Calculated properties

hafnium(IV) oxide (HfO2) [Pca2_1], defect pair of hydrogen in an interstitial position and a titanium substitutional on hafnium (H_i–Ti_Hf), charge 0, spin 1/2, about C1 symmetry, nucleus: Hf with 7 O at 2.03 to 2.23 Å, 3.89 Å from the atom with the most spin; DD-PBE0 on HSE06 geometries (remark: the electron may be partly the host's own); Voronoi atomic spin population ρ 0.003 electrons